When the Mn–Be complex (Mn_Ga–Be_i) in alpha-gallium nitride (charge +2, spin 2, about Cs symmetry, nucleus: Mn with 4 N at 1.93 to 2.21 Å, part of the defect and with the most spin) is calculated with DD-PBE0 on HSE06 geometries (remark: transition-metal guests' couplings missed their lab check; the orbital term is left out, and may be large), the isotropic ⁵⁵Mn hyperfine coupling a is -79.3 MHz and the axial ⁵⁵Mn hyperfine coupling b (A∥ = a + 2b) is -21.7 MHz.